Simulation summary

Task: estimate the r2SCAN result for diamond-structure Si (Fd-3m) in which Sb replaces 1.56% of the atoms (N_Sb = 7.7×10²⁰ cm⁻³) (periodically repeated neutral impurity with -43m point symmetry, at the pure host's r2SCAN lattice constants) (remark: not checked against measurements).
Answer: interatomic distance from Sb averaged over its first nearest neighbors (1NN) 2.559 Å, Sb displacement from the substitutional site 0.00 Å and mean radius R1 of the replaced atom's first coordination shell in the dopant-free host 2.357 Å

Q: What does ωB97M-V//r2SCAN+rVV10 with a CCSD(T) cluster correction give for the reaction SiH2(g) + H* → SiH3* (insertion in a surface bond) at a surface Ge atom next to Si on hydrogen-passivated silicon (001) surface with 2×1 periodicity (A = 2.36 nm² per surface cell) (remark: not checked against measurements; a structure isn't fully relaxed)?
A: The energy of the product relative to the separated reactants is -2.88 eV.